First-principles data

compound; case; functional; remark; energy of mixing from Pb3SnI8 and Pb3GeI8 as such sheets [meV/atom]
Pb6SnGeI16; sheet; HSE06; doubtful: it includes the strain energy of another functional's geometry; -1.283